crystal & symmetry & theory & result \\
\hline
AlHfTe & P4/nmm & r2SCAN+D4 & modulus of rigidity 50 GPa; elastic modulus 128 GPa \\
AuO & Pbcn & r2SCAN with the gap of HSE06, with independent particles & imaginary refractive index k of the film at 193 nm 1.37; index of refraction of the film at 193 nm 1.96 \\
NaFe2Rh3O8 & P4332 & r2SCAN+U & formation energy from the elements -1.33 eV atom⁻¹ \\
CsAu$_4$Ga$_4$ & I4/m & r2SCAN & magnetic moment per atom 0.00 μB/atom \\